PBEsol (partly with r²SCAN force constants) + T-matrix and Boltzmann transport gives tungsten incorporated on the silicon sublattice in 4H-silicon carbide in No. 186 (quasicubic Si position in the 4H lattice, charge q = +1, 1 unpaired e⁻, free-carrier scattering omitted, defects at 1E20/cm3) (remark: the same calculation in r2SCAN missed its lab check on dopants that give free carriers; the defect's scattering is probably a little low; leaves out scattering by the defect's spin or reorientation; rough, as its electronic state depends on the k-points; the force constants are rough; sensitive to a small gap between the defect's levels) a mean phonon-defect scattering rate at 2 THz (force-constant perturbation only) of 2.9 ns⁻¹, a mean phonon-defect scattering rate at 3 THz (force-constant perturbation only) of 68 ns⁻¹, a mean phonon-defect scattering rate at 4 THz (force-constant perturbation only) of 140 ns⁻¹, a mean phonon-defect scattering rate at 6 THz (force-constant perturbation only) of 120 ns⁻¹, a mean phonon-defect scattering rate at 8 THz (force-constant perturbation only) of 92 ns⁻¹ and a mean phonon-defect scattering rate at 12 THz (force-constant perturbation only) of 61 ns⁻¹.